{"formula": "Hf2Mn3Ga", "sg": "R-3m", "xc": "PBEsol+DMFT", "largest lasting moment of a d shell in the paramagnet [μB]": 0.725, "largest instantaneous moment of a d shell [μB]": 2.154, "mass enhancement of the quasiparticles": 1.682}
{"formula": "MoNb2TaP4", "sg": "Pmm2", "xc": "PBEsol+DMFT", "largest lasting moment of a d shell in the paramagnet [μB]": 0.039, "largest instantaneous moment of a d shell [μB]": 1.733, "mass enhancement of the quasiparticles": 1.075}
{"formula": "ZnCoHf", "sg": "Cmcm", "xc": "PBEsol+DMFT", "largest lasting moment of a d shell in the paramagnet [μB]": 0.079, "largest instantaneous moment of a d shell [μB]": 1.395, "mass enhancement of the quasiparticles": 1.162}
{"formula": "Co4AgNb", "sg": "F-43m", "case": "with the lattice vectors of NbAgCu4", "xc": "PBEsol+DMFT", "largest lasting moment of a d shell in the paramagnet [μB]": 0.535, "largest instantaneous moment of a d shell [μB]": 1.776, "mass enhancement of the quasiparticles": 1.884}
{"formula": "W3Nb2Ta", "sg": "P4/mmm", "xc": "PBEsol+DMFT", "largest lasting moment of a d shell in the paramagnet [μB]": 0.000, "largest instantaneous moment of a d shell [μB]": 1.703, "mass enhancement of the quasiparticles": 1.022}
{"formula": "Co2RuScC", "sg": "P4/mmm", "xc": "PBEsol+DMFT", "largest lasting moment of a d shell in the paramagnet [μB]": 0.350, "largest instantaneous moment of a d shell [μB]": 1.486, "mass enhancement of the quasiparticles": 1.705}
{"formula": "CuZnSr3O5", "sg": "Imm2", "xc": "PBEsol+DMFT", "remark": "doubtful: the k-mesh, or the interpolation on it, may be too coarse", "largest lasting moment of a d shell in the paramagnet [μB]": 0.041, "mass enhancement of the quasiparticles": 1.154}
{"formula": "LiFe2IO6", "sg": "R3", "xc": "PBEsol+DMFT", "largest lasting moment of a d shell in the paramagnet [μB]": 4.703, "largest instantaneous moment of a d shell [μB]": 4.730}